- Al3CuTaHf [#160]: r²SCAN volume 15.6 Å³ per atom
- Fe2VSi [P42/mmc]: r²SCAN shear modulus 110 GPa, Young's modulus 274 GPa
- AlLa3Se6 [#36]: r²SCAN shear modulus 21 GPa, Young's modulus 56 GPa
- Al2MnGe [#129]: r²SCAN energy of formation -0.01 eV per atom
- ordered MoSe0.5S1.5 [#156], substitutional Ta impurity at the Mo site: a hydrogen-like model (on r2SCAN+rVV10's band mass) (remark: a hydrogen-like estimate) defect's deepest level, from the nearer band edge 0.09 eV, Ta's acceptor level above the valence-band top 0.09 eV
- K3Gd3O5NH [C2/m], (111) surface: r²SCAN (remark: may be polar) surface energy 0.62 J/m²
- Li2NaSF(10-10) [#194]: band alignment in G0W0 (on r2SCAN's bands) ionisation energy by G0W0 at the most stable face 6.26 eV, electron affinity by G0W0 at the most stable face 0.26 eV
- Sn2GeS3 [#31]: r2SCAN+rVV10 density 4.80 g/cm³, cohesive energy 3.78 eV/atom
- YNi4Sn [Cmmm], (010) surface, no spin: r²SCAN surface energy 1.47 J/m²
- VNb10TiB24(0001) [#187]: r²SCAN surface energy 3.06 J/m²
- AgCu4Er [#216]: r²SCAN shear modulus 44 GPa, Young's modulus 119 GPa
- Ru3SeS5 [#19]: HSE06 theoretical least direct gap 1.64 eV, theoretical band gap with spin-orbit coupling 1.55 eV
- MgHfNb6O11 [P21/m], (100) surface: r²SCAN surface energy 1.27 J/m²
- BiOS [#139], interstitial H atom: r2SCAN+rVV10, against HSE06's band edges defect's deepest level, from the nearer band edge 0.13 eV, defect's donor level, below the conduction-band bottom 0.13 eV, defect's acceptor level, above the valence-band top 0.96 eV, formation energy of interstitial H⁺ at the valence-band top 0.61 eV
- Be4HgS5 [#82]: HSE06 with spin-orbit coupling theoretical band gap 4.26 eV
- AlTe [#164]: DD-RSH-CAM with spin-orbit coupling theoretical band gap 1.66 eV
- SF8(02-21) [#148]: r2SCAN+rVV10 (remark: perhaps lowered by a distortion) surface energy 0.07 J/m²
- GeAsSe(001) [#52]: band alignment (HSE06, as a correction to r2SCAN+rVV10) margin for making hydrogen at pH 7 by HSE06 0.11 eV, margin for making oxygen at pH 7 by HSE06 0.64 eV, limiting margin for splitting neutral water by HSE06 at the most stable face 0.11 eV
- Co2TaGa [Fm-3m]: r²SCAN density 11.87 g/cm³, energy above competing phases -112 meV/atom, cohesive energy 5.40 eV/atom, states at Fermi level 0.18 per eV per atom
- AgYO2 [#166]: an optimally tuned hybrid (PBE-based, with a spin-orbit correction) theoretical excess of the least direct gap over the band gap, by the optimally tuned hybrid 0.50 eV
- MgCaCs2F6 [#221]: r2SCAN+rVV10 volume 16.2 Å³ per atom
- ordered Mg0.4Cd0.6Te0.2S0.8 [#119], neutral Cd monovacancy, Cd-rich: r2SCAN+rVV10 defect formation energy 2.62 eV
- Sc2TeSe2 [#166]: r2SCAN+rVV10 density 4.73 g/cm³, energy above competing phases 82 meV/atom, cohesive energy 4.98 eV/atom
- Au3Ba3C16 [#25]: r2SCAN+rVV10 bulk modulus 101 GPa
- Mn2MgBaKAs3 [#129]: r2SCAN+rVV10 energy of formation -0.91 eV per atom
- orthorhombic AlGdO3: r²SCAN energy of formation -3.59 eV per atom [observed: formation enthalpy = -1785 kJ/mol, or -3.7001 eV/atom (perovskite, 298 K)]
- Zn2Mo2Ti5C6 [#164]: r²SCAN energy of formation -0.67 eV per atom
- Tl4CdO3 [R-3m]: DD-r2SCANH with spin-orbit coupling theoretical band gap 1.42 eV
- RhY4Se3 [#139]: r²SCAN theoretical band gap 0.00 eV
- AlCoFeTh [#51]: r²SCAN energy of formation -0.27 eV per atom
- Ba4O7 [#12]: r²SCAN electronic permittivity by r2SCAN 3.49
- CrHf15Mg15NaB64 [#191]: r²SCAN (remark: the magnetic order is undecided) largest atomic moment 1.91 μB, magnetisation 0.02 T, size of the spin polarisation at Fermi level 2 %